DFT results

| Compound | Symmetry | Case | Functional | Distance from the Ba atom to its nearest neighbour, N (charge +1) [Å] | Displacement of the Ba atom from the lattice site (charge +1) [Å] | Distance from the Ba atom to its nearest neighbour, N (charge 0) [Å] | Displacement of the Ba atom from the lattice site (charge 0) [Å] | Distance from the Ba atom to its nearest neighbour, N (charge -1) [Å] | Displacement of the Ba atom from the lattice site (charge -1) [Å] |
|---|---|---|---|---|---|---|---|---|---|
| ordered In0.125Al0.875N | #8 | Ba incorporated on the In sublattice, an ordered alloy | DFT-r2SCAN | 2.33 | 0.25 | 2.32 | 0.22 | 2.37 | 0.15 |